[r2SCAN meta-GGA] Co3Y (R-3m), +2.4% axial strain in the [0001] direction: net magnetic moment = 0.99 μB/atom; vs experiment: unstrained Co3Y (R-3m): saturation moment per atom = 0.38 μB (crystalline, average Co moment)
[GGA-PBEsol] Cr3NiP4 (Cc): net magnetic moment = 0.18 μB/atom
[rVV10] VOI (P2/c): net magnetic moment = 0.00 μB/atom
[GGA-PBEsol] Na2O4ScTi (P2/m), ε_biax = +2.4% in the (001) plane, all other strains zero: net magnetic moment = 0.12 μB/atom